Computed values

compound & symmetry & system & method & remark & result \\
\hline
Hf2N2Se & Immm & - & PBEsol & without LO-TO splitting & highest Γ-point phonon frequency 676 cm-1 \\
GaAl3As3Bi & R3m & - & r²SCAN-L & - & formation energy per atom -0.36 eV atom⁻¹ \\
Cs4Sn3PbSb4 & P3m1 & -2.4% biaxial strain in the (10-10) plane & HSE06 & - & V/N 40.8 Å^3/atom \\
PtCuScMg & P4mm & - & r2SCAN & - & DOS within ~0.2 eV of E_F 0.474 states/eV per atom; direction-averaged Drude plasma frequency 6.126 eV; in-plane Drude plasma frequency 5.984 eV; unscreened plasma frequency along c 6.401 eV; directionally averaged resistivity–mean free path product 9.875 10⁻¹⁶ Ω m²; resistivity–mean free path product in the basal plane 10.65 10⁻¹⁶ Ω m² \\